{"compound": "a-InGaZnO4", "system": "O atom (bonded to 1 In, 2 Ga and 1 Zn; 2.58 Å from the defect) at an O vacancy holding two H (charge +2; as one H on metal and a hydroxyl; the missing O was bonded to 1 In, 1 Ga and 1 Zn; nearest metals Zn at 1.9 Å, Ga at 2.0 Å, In at 2.5 Å, Ga at 2.7 Å and Ga at 3.1 Å)", "method": "LAK on r2SCAN geometries", "remark": "such values missed their lab check; a learned potential made the glass; the sign means little, as η is near 1", "NQCC C_Q for ¹⁷O [MHz]": -3.54}
{"compound": "H3PO4-assisted hydrolysis of the Ge–Ge bond in the germanium cluster model Ge(GeH3)(OH)2-GeH3 in aqueous solution", "system": "3 further explicit waters, etchant at 1 mol/L, an alternative to the lowest path found, direct path with no adduct", "method": "ωB97M-V/C-PCM//B3LYP-D4", "remark": "this method missed its lab check; ωB97M-V's barriers for Ge and SiGe are far above those from measured etch rates", "Gibbs energy of activation at 25 °C taken as the largest increase from the reactants or any preceding minimum [kJ mol⁻¹]": 166.6}
{"compound": "Gd-substituted AlN in the zinc blende structure, with a Gd cation site fraction of 41.7%", "system": "stress-free, one quasi-random Al28Gd20N48 cell", "method": "r2SCAN+rVV10", "average Bader charge of Al [e]": 2.47, "average Bader charge of Gd [e]": 1.84, "average Bader charge of N [e]": -2.21}
{"compound": "adsorbate reaction SiCl* + H* ⟶ HCl* + Si* on the (111) surface of iridium", "method": "r2SCAN+rVV10//rev-vdW-DF2", "remark": "the same calculation in rev-vdW-DF2 missed its lab check", "reaction barrier referenced to the separately adsorbed reactants [eV]": 2.12}
{"compound": "isolated Mn adatom on single-layer WS2", "system": "unreacted with the surface", "method": "rev-vdW-DF2", "remark": "the same calculation in r2SCAN+rVV10 missed its lab check", "E_bind vs. free atom (> 0 if bound) [eV]": 0.63}
{"compound": "two-atom system of uncharged Ti and Xe in free space", "system": "lowest electronic state found, spin-unrestricted", "method": "scalar-relativistic ωB97M-V", "remark": "unlike r2SCAN's", "excess of α over β electrons at an interatomic distance of 2.4 Å": 2, "excess of α over β electrons at an interatomic distance of 2.6 Å": 2, "excess of α over β electrons at an interatomic distance of 2.8 Å": 2, "excess of α over β electrons at an interatomic distance of 3 Å": 2}
{"compound": "near-interfacial V_O defect containing 2 added F atoms, a-HfO2 on a-In2O3", "system": "0.6 Å into the amorphous In2O3 from interface 1", "method": "HSE06", "remark": "one site in one model; shallow levels aren't counted", "lowest-formation-energy charge state with the Fermi level at the valence band edge of amorphous In2O3 [e]": 2, "defect charge state with the Fermi level at the conduction band edge of amorphous In2O3 [e]": 0.00}
{"compound": "SiH2I2 adsorbed on bare α-quartz SiO2(0001), closed by siloxane bridges", "system": "coverage 0.70 per nm², intact", "method": "HSE06-D3//r2SCAN+rVV10", "remark": "not checked against measurements", "energy of adsorption, negative when adsorption is favorable [eV]": -0.47}
{"compound": "isolated Co adatom on Co(0001) with 0.25 ML of Ti substituted into the surface layer", "method": "RPBE", "remark": "the added element's arrangement is assumed", "shortest distance to an Co atom at the most stable adsorption site [Å]": 2.28, "vertical distance above the outermost atom of the clean surface, at the minimum-energy site [Å]": 1.46, "Bader charge at the most stable site [e]": -0.10, "unsigned Hirshfeld spin moment of the adatom in its ground-state adsorption site [Bohr magnetons]": 2.08}
{"compound": "an isolated pair of neutral Ga and Ba atoms", "system": "lowest electronic state found, classical scattering by the repulsive part of the potential, by centre-of-mass energy", "method": "scalar-relativistic r2SCAN", "remark": "not checked against measurements", "diffusion cross-section Q⁽¹⁾ at E = 100 eV [Å²]": 4.92, "diffusion cross-section Q⁽¹⁾ at E = 300 eV [Å²]": 3.01, "diffusion cross-section Q⁽¹⁾ at E = 1000 eV [Å²]": 1.67, "diffusion cross-section Q⁽¹⁾ at E = 3000 eV [Å²]": 0.881}
{"compound": "the reaction CH3CHCH2* → CH3CCH2* + H* on Al-terminated θ-CuAl2(001)", "method": "r2SCAN+rVV10//rev-vdW-DF2", "remark": "the same calculation in rev-vdW-DF2 missed its lab check", "intrinsic activation energy of the surface step, from the adsorbed reactant [eV]": 1.39, "apparent activation energy relative to the gas-phase reactant [eV]": 0.08}
{"compound": "clean Mo(110) surface", "system": "reaction [C4H10O3P]* + Mo(CO)6 → [C4H10O3P]Mo(CO)5* + CO at a full inhibitor layer of butylphosphonic acid (bound by BuPO3H2 → PC4H10O3* + ½ H2; 5.9 per nm²), less one molecule per cell,, 1.54 nm² cell, gas at 10 Pa", "method": "transition-state theory on optB88-vdW//r2SCAN+rVV10", "remark": "not checked against measurements; from a constrained structure, not a true saddle; the reference layer relaxed to a lower form; with estimated vibrations", "Arrhenius activation energy for reaction from the adsorbed state (250 °C) [eV]": 5.80, "log10[k(250 °C)/s⁻¹] for the adsorbed precursor state reacting": -46.9, "log10 of the reaction probability per impingement at T = 250 °C": -58.8}
{"compound": "Sb in place of one Rh atom in the top plane of the Rh(110) surface", "method": "rev-vdW-DF2", "Sb height above the topmost atoms of the clean surface [Å]": 0.27, "off-site relaxation distance of antimony [Å]": 0.27, "nearest-neighbor Sb–Rh distance [Å]": 2.73, "Bader effective charge of Sb [e]": 0.45, "maximum displacement of the host atoms [Å]": 0.04}
{"compound": "N2H4 adsorbate on the unpassivated Ta-terminated θ-TaN(0001) surface", "system": "coverage 1.12 per nm², intact", "method": "rev-vdW-DF2", "remark": "the surface is metastable, as it has a lower form; at best metastable, as a reacted form is lower in r2SCAN+rVV10", "shortest adsorbate–surface N–Ta distance [Å]": 2.31}
{"compound": "Rh(C2H4) adsorbed on Si-terminated MnP-type RhSi(011) (axes b < a < c)", "method": "rev-vdW-DF2", "remark": "this method missed its lab check", "E_form (ref. Rh(s), CH4(g), H2(g)) [eV]": 1.46}
{"compound": "Hf(MeCp)2Me(OMe) adsorbed on bare RuO2(110)", "system": "coverage 0.85 per nm², intact", "method": "r2SCAN+rVV10", "remark": "partly dissociated, with a bond stretched by over 18%; the slab's magnetism is unchecked; the slab's magnetism is probably much exaggerated; at best metastable, as a reacted form is lower in r2SCAN+rVV10; a bond of the surface opens", "distortion energy of the surface on adsorption [eV]": 2.63, "molecular deformation energy on adsorption [eV]": 2.35, "adsorbate-surface interaction energy E_int at the adsorbed geometry [eV]": -7.71, "E_ads,nl (nonlocal dispersion part of the adsorption energy) [eV]": -1.17}
{"compound": "wurtzite AlN with In on 8.33% of the cation sites", "system": "(0001) film at +3% biaxial strain, one quasi-random Al44In4N48 cell", "method": "r2SCAN+rVV10", "unit-cell volume per cation site [Å^3]": 22.36, "c/a ratio": 1.529, "mean wurtzite internal parameter u": 0.3899, "mean in-plane stress (tensile positive) [GPa]": 12.2}
{"compound": "gas-phase dissociative electron attachment e⁻ + SiPhCl3 → SiCl3⁻ + Ph", "method": "ωB97M-V//ωB97X-D3(BJ)", "remark": "not checked against measurements", "reaction threshold energy from thermochemistry at 0 K [eV]": 1.42}
{"compound": "non-crystalline In–Ga–Zn oxide with [In]:[Ga]:[Zn] = 1:4:1", "system": "O atom (neighbours Ga at 1.82 Å (which has 3 O), Ga at 1.84 Å (4 O); 2.78 Å from the defect) at an O vacancy (charge 0; the missing O was bonded to 1 In and 2 Ga; nearest metals Ga at 1.6 Å, Ga at 1.7 Å, In at 2.0 Å, Ga at 3.0 Å and Ga at 3.3 Å)", "method": "r2SCAN ΔSCF", "remark": "not checked against measurements; a learned potential made the glass", "ΔEB(O 1s) with respect to the pristine-film O average [eV]": -0.46}
{"compound": "clean C54-TiSi2(001) with adsorbed SnCl4", "system": "coverage 0.64 per nm², reacted: split into SnCl2 (on Si and Ti) and 2 × Cl (on Ti), 2 Sn-Cl bonds opened", "method": "rev-vdW-DF2", "remark": "not checked against measurements; the thin slab distorts; the surface is metastable, as it has a lower form; other products may be lower", "reactive adsorption energy from the gas (negative if exothermic) [eV]": -6.73}
{"compound": "a-Si3N4 slab terminated by NH2 (4.3 nm⁻²) and NH (4.3 nm⁻²)", "system": "MoO2Cl2 adsorbed on a full inhibitor layer of phenol (bound by phenol → C6H5O* + H*; 1.7 per nm²), 1.16 nm² cell", "method": "r2SCAN+rVV10", "remark": "not checked against measurements; one patch of a glass that a learned potential made; the slab has a lower form", "energy change on adsorption of the intact molecule (negative if bound) [eV]": -1.35}
{"compound": "scandium trialuminide", "space_group": "Pm-3m", "system": "unsupported 0.72-nm-thick nanosheet with (110) faces, made, 5 atomic layers, both faces Al-terminated, with 4.2 F atoms/nm² adsorbed in an ordered layer on the top face, 300 K, current along [1-10]", "method": "PBEsol on rescaled r2SCAN geometries", "remark": "not checked against measurements", "ballistic conductance per unit width for a Fermi level shift of -0.2 eV [G₀/nm]": 5.87, "ballistic conductance per unit width for a Fermi level shift of -0.1 eV [G₀/nm]": 5.86, "ballistic conductance per unit width for a Fermi level shift of +0.1 eV [G₀/nm]": 4.68, "ballistic conductance per unit width for a Fermi level shift of +0.2 eV [G₀/nm]": 3.93}
{"compound": "H2S adsorbed on a free monolayer of WSe2", "system": "coverage 0.66 per nm², intact", "method": "RPA+rSE@PBEsol//r2SCAN+rVV10", "remark": "not checked against measurements", "energy of adsorption, negative when adsorption is favorable [eV]": -0.15}
{"compound": "reactant complex of the gas-phase abstraction Ru(cymene)(chd) + OH → Ru(cyclo[C(C(CH3)2)CHCHC(CH3)CHCH])(chd) + H2O", "system": "doublet; chd: 1,3-cyclohexadiene, cymene: p-cymene", "method": "r2SCAN-D4//ωB97X-D3(BJ)", "remark": "not checked against measurements", "ΔH_298 with respect to the isolated reactants [kJ mol⁻¹]": -147.8}